First-principles data

Ti9O2N4 [P-3c1] by DFT-r2SCAN => formation energy per atom -1.86 eV per atom
Li3UO4 [I4/mmm] by DFT-r2SCAN => formation energy per atom -2.81 eV per atom